First-principles data

Calculations on a chromium interstitial in hexagonal molybdenum disilicide with DD-RSH-CAM (remark: a lower state may be missing; a charge may not be stable; this method missed its lab check) yield a lowest stable charge state of -2 e.
Calculations on F adatom on a bare Pd(111) slab (surface coverage 0.95 /nm²) with r2SCAN+rVV10 yield a Q_Bader(adsorbate), net of -0.64 e, a ΔWF on adsorption of 0.22 eV and an absolute value of the Hirshfeld magnetic moment on the adsorbate of 0.00 Bohr magnetons.
Calculations on the reaction Ru(EtCp)2 → Ru(EtCp)* + EtCp* (Ru(EtCp)2 = bis(ethylcyclopentadienyl)ruthenium) at a full inhibitor layer of butylphosphonic acid (bound by BuPO3H2 → PC4H10O3* + ½ H2; 5.9 per nm²), less one molecule per cell, on bare Mo(110) (1.54 nm² cell, gas at 10 Pa) with transition-state theory on r2SCAN+rVV10 (remark: not checked against measurements; a surface atom is drawn up, over an unknown barrier; from a constrained structure, not a true saddle; its electronic state is in doubt; the reference layer relaxed to a lower form; with estimated vibrations) yield a log10 of the attempt frequency for reaction from the adsorbed state in s⁻¹ at 250 °C of 12.9 and a log k (base 10, k in s⁻¹) for the surface reaction from the adsorbed state at 250 °C of -72.8.
With r2SCAN+rVV10, we obtain for a free-standing (100) film of 12 cation layers cut from rock salt (Fm-3m) MgO (bare) (remark: not checked against measurements) a distance between cation planes 1 and 2, counting inward from the surface (average of top and bottom faces) of 2.071 angstrom, a distance between cation planes 2 and 3, counting inward from the surface (average of top and bottom faces) of 2.098 angstrom, a distance between cation planes 3 and 4, counting inward from the surface (average of top and bottom faces) of 2.091 angstrom, a distance between cation planes 4 and 5, counting inward from the surface (average of top and bottom faces) of 2.093 angstrom, a distance between cation planes 5 and 6, counting inward from the surface (average of top and bottom faces) of 2.091 angstrom and a distance between cation planes 6 and 7, counting inward from the surface (average of top and bottom faces) of 2.092 angstrom.